DFT results

crystal  case  functional  remark  segregation energy of the most favorable segregation site, with respect to an interstitial site in bulk NiAl (negative for binding) [eV]
interstitial F at the Σ9 (221)[1-10] symmetric tilt grain boundary in CsCl-type NiAl  one solute atom per 0.74 nm²  DFT-PBEsol  not checked against measurements  -2.24